Calculated properties

With GGA-PBEsol, we obtain for a neutral silver-on-zinc antisite defect in La-Ag-Zn compound LaAg2Zn in R-3m, rhombohedral (supercell size: 32 atoms, reference: pure elements) a formation energy of 0.16 eV. Calculations on titanium gallium nitride (Ti10Ga6N) in P-31m, trigonal with vdW-DF3-opt2 yield a formation energy of -0.68 eV per atom.